Computed values

Ca1 Mo1 O4 (I41/amd); hybrid DFT (HSE06); lattice parameter a: 7.377 Å; c-axis lattice parameter: 6.620 Å
Hf3 S4 Se4 Sn1 (P3m1), sulfur-site bromine (site 2 of 4), 1 of 12 replaced; r²SCAN+D3(BJ); lattice parameter a: 3.698 Å; c-axis lattice parameter: 24.33 Å; average nearest-neighbor distance at the 3-coordinate dopant site: 2.814 Å; volume change per atom: 0.631 %
H6CdI2C2N2O2 (P-1); r²SCAN+D3(BJ); lattice parameter a: 4.182 Å; b: 7.483 Å; c-axis lattice parameter: 8.226 Å
Cd1 Pb1 Se2 (C2/m), lead-site indium (site 1 of 2), 1 of 12 replaced; DFT (r2SCAN); lattice parameter a: 7.238 Å; b: 4.180 Å; c-axis lattice parameter: 27.48 Å; average nearest-neighbor distance at the 6-coordinate dopant site: 2.944 Å; volume change per atom: -0.670 %